Simulation summary

- PbBi$_2$Te$_2$Se$_2$ (R$\bar{3}$m, no. 166): r²SCAN+rVV10 mean Bader charge on lead atoms 0.94 e, mean Bader charge on bismuth atoms 0.89 e, mean Bader charge on tellurium atoms -0.45 e, mean Bader charge on selenium atoms -0.91 e
- BaCu$_2$Zn$_5$ (Immm, no. 71): DFT-r2SCAN mean Bader charge on barium atoms 1.20 e, mean Bader charge on copper atoms -0.49 e, mean Bader charge on zinc atoms -0.05 e
- La$_6$S$_5$ (C2/m, no. 12): r²SCAN+rVV10 mean Bader charge on lanthanum atoms 1.38 e, mean Bader charge on sulfur atoms -1.61 e
- La3SiBr3 (I4132): r²SCAN+rVV10 mean Bader charge on lanthanum atoms 1.50 e, mean Bader charge on silicon atoms -2.07 e, mean Bader charge on bromine atoms -0.80 e